GaAs, doped with 10^18.35 cm⁻³ Be, grown at 575 °C with anion share 0.65 and 10^−0.5 bar of hydrogen, annealed at 575 °C
functional: VASP (PBEsol)
base-10 logarithm of the hole concentration per cm³: 18.35
acceptor energy level: 0.0202 eV
log10(compensating charge concentration [cm^-3]): 12.49
log10 dopant solubility [cm^-3]: 20.62
dopant chemical potential relative to saturation: -0.834 eV

4H-SiC, doped with 10^17.55 cm⁻³ Al, grown at 1500 °C with anion share 0.8
functional: our DFT code (r2SCAN)
base-10 logarithm of the hole concentration per cm³: 17.13
dopant chemical potential relative to saturation: -1.43 eV

Na-doped SnS (10^18.4 cm⁻³) grown at 370 °C with an anion share of 1
functional: our DFT code (r2SCAN)
base-10 logarithm of the hole concentration per cm³: 19.70
dopant chemical potential relative to saturation: -0.355 eV

cubic (3C) SiC with aluminum doping of 10^19 cm⁻³, annealed at 1200 °C after growth at 1800 °C, an anion share of 0.5 and a hydrogen pressure of 10^−1 bar
functional: HSE06 defect energies in mass action
remark: hydrogen from H2 or its compound with the anion, whichever gives it the lower chemical potential
base-10 logarithm of the hole concentration per cm³: 18.76
dopant chemical potential relative to saturation: -0.526 eV

Cd-doped GaSe (10^18.1 cm⁻³) grown at 900 °C with an anion share of 1
functional: our DFT code (r2SCAN)
base-10 logarithm of the hole concentration per cm³: 17.55
log10(compensating charge concentration [cm^-3]): 14.4
dopant chemical potential relative to saturation: 0.0264 eV

GaSb doped to 10^19.1 cm⁻³ with germanium, grown at 520 °C in 10^−3 bar of hydrogen with the anion chemical potential a fraction 0 of the way from the anion-poor to the anion-rich limit, and subsequently annealed at 350 °C
functional: VASP (PBEsol with hybrid band edges)
base-10 logarithm of the hole concentration per cm³: 19.11
log10 dopant solubility [cm^-3]: 20.27
dopant chemical potential relative to saturation: -0.430 eV

GaAs doped to 10^17.44 cm⁻³ with zinc, grown at 600 °C in 10^−4 bar of hydrogen with the anion chemical potential a fraction 0.7 of the way from the anion-poor to the anion-rich limit, and subsequently annealed at 600 °C
functional: VASP (PBEsol)
base-10 logarithm of the hole concentration per cm³: 17.40
acceptor energy level: 0.0212 eV
log10(compensating charge concentration [cm^-3]): 12.97
dopant chemical potential relative to saturation: -1.03 eV

SiGe alloy (Ge fraction: 5%, dopant: B, doping level: 10^19.55/cm³, growth temperature: 575 °C)
functional: our DFT code (r2SCAN)
base-10 logarithm of the hole concentration per cm³: 19.55
dopant chemical potential relative to saturation: 0.288 eV

InAs with 47% GaAs, doped with 10^17.9 cm⁻³ Zn, grown at 700 °C with anion share 0.3
functional: VASP (PBEsol with hybrid band edges)
base-10 logarithm of the hole concentration per cm³: 17.84
acceptor energy level: 0.0190 eV
log10(compensating charge concentration [cm^-3]): 13.56
log10 dopant solubility [cm^-3]: 19.71
dopant chemical potential relative to saturation: -0.614 eV

Ge, doped with 10^19.92 cm⁻³ Ga, grown at 900 °C with 10^−1 bar of hydrogen, annealed at 300 °C
functional: VASP (PBEsol with hybrid band edges)
base-10 logarithm of the hole concentration per cm³: 19.92
acceptor energy level: 0.00817 eV
log10(compensating charge concentration [cm^-3]): 12.92
dopant chemical potential relative to saturation: -0.508 eV

45% CdTe-alloyed ZnTe grown at T = 1000 °C and anion share 1 with doping levels of 10^20.7 cm⁻³ (Li) and 10^19.5 cm⁻³ (S)
functional: HSE (33% exact exchange) defect energies in mass action
base-10 logarithm of the hole concentration per cm³: 19.57
log10(compensating charge concentration [cm^-3]): 19.94
log10 dopant solubility [cm^-3]: 20.80
dopant chemical potential relative to saturation: -0.0167 eV

475 °C-annealed GaP with a GaAs content of 25% and beryllium doping of 10^19.3 cm⁻³ (growth conditions: 1000 °C, anion share 0.5, 10^−1 bar hydrogen)
functional: HSE (33% exact exchange) defect energies in mass action
base-10 logarithm of the hole concentration per cm³: 19.29
dopant chemical potential relative to saturation: -0.163 eV

GaAs doped to 10^18.07 cm⁻³ with magnesium, grown at 1000 °C in 10^−4 bar of hydrogen with the anion chemical potential a fraction 0.4 of the way from the anion-poor to the anion-rich limit, and subsequently annealed at 600 °C
functional: our DFT code (r2SCAN)
base-10 logarithm of the hole concentration per cm³: 18.03
log10(compensating charge concentration [cm^-3]): 12.66
dopant chemical potential relative to saturation: -0.750 eV

ZnTe grown at 800 °C with anion share 0.6, incorporating 35% CdTe and 10^17.8 arsenic atoms per cm³
functional: HSE (33% exact exchange) defect energies in mass action
base-10 logarithm of the hole concentration per cm³: 17.63
log10(compensating charge concentration [cm^-3]): 12.73
dopant chemical potential relative to saturation: -0.303 eV

GaSb, doped with 10^20.23 cm⁻³ Be, grown at 700 °C with anion share 0.82
functional: our DFT code (r2SCAN)
base-10 logarithm of the hole concentration per cm³: 20.23
acceptor energy level: 0.00997 eV
log10(compensating charge concentration [cm^-3]): 15.72
dopant chemical potential relative to saturation: -0.261 eV

775 °C-annealed WS2 with a WSe2 content of 25% and tantalum doping of 10^20.7 cm⁻³ (growth conditions: 1100 °C, anion share 0.6, 10^−3 bar hydrogen)
functional: our DFT code (r2SCAN)
remark: hydrogen from H2 or its compound with the anion, whichever gives it the lower chemical potential
base-10 logarithm of the hole concentration per cm³: 20.70
dopant chemical potential relative to saturation: -0.139 eV

Na-doped SnSe (10^17.5 cm⁻³) grown at 520 °C with an anion share of 1
functional: our DFT code (r2SCAN)
base-10 logarithm of the hole concentration per cm³: 20.05
acceptor energy level: 0.00104 eV
log10(compensating charge concentration [cm^-3]): 13.8
dopant chemical potential relative to saturation: -0.560 eV

Be-doped CuGaSe2 (10^19.6 cm⁻³) grown at 950 °C with an anion share of 1 and a Cu share of 1
functional: HSE (33% exact exchange) defect energies with mass action
base-10 logarithm of the hole concentration per cm³: 19.82
dopant chemical potential relative to saturation: -0.293 eV

Zn-doped CuInSe2 (10^20.3 cm⁻³) grown at 950 °C with an anion share of 0.8 and a Cu share of 1
functional: VASP (PBEsol)
base-10 logarithm of the hole concentration per cm³: 20.77
acceptor energy level: 0.0386 eV
log10 dopant solubility [cm^-3]: 21.42
dopant chemical potential relative to saturation: -0.306 eV

GaP with 35% GaAs, doped with 10^19.25 cm⁻³ Zn, grown at 1000 °C with anion share 0.45
functional: VASP (PBEsol with hybrid band edges)
base-10 logarithm of the hole concentration per cm³: 19.25
log10(compensating charge concentration [cm^-3]): 17.05
dopant chemical potential relative to saturation: -0.290 eV

N-doped ZnSe (10^16.5 cm⁻³) grown at 900 °C with an anion share of 0.31
functional: VASP (PBEsol)
base-10 logarithm of the hole concentration per cm³: 16.48
acceptor energy level: 0.0820 eV
log10(compensating charge concentration [cm^-3]): 13.14
dopant chemical potential relative to saturation: -0.356 eV

InAs with 47% GaAs, doped with 10^19.3 cm⁻³ Mg, grown at 500 °C with anion share 1
functional: VASP (PBEsol with hybrid band edges)
base-10 logarithm of the hole concentration per cm³: 18.45
dopant chemical potential relative to saturation: 0.188 eV

ZnSe with 11% ZnTe, doped with 10^17.3 cm⁻³ As, grown at 800 °C with anion share 0.5
functional: VASP (PBEsol with hybrid band edges)
base-10 logarithm of the hole concentration per cm³: 12.13
log10 dopant solubility [cm^-3]: 16.55
dopant chemical potential relative to saturation: 0.206 eV

550 °C-annealed WS2 with a WSe2 content of 10% and niobium doping of 10^20.56 cm⁻³ (growth conditions: 1100 °C, anion share 0.77, 10^−4 bar hydrogen)
functional: our DFT code (r2SCAN)
remark: hydrogen from H2 or its compound with the anion, whichever gives it the lower chemical potential
base-10 logarithm of the hole concentration per cm³: 20.56
dopant chemical potential relative to saturation: -0.239 eV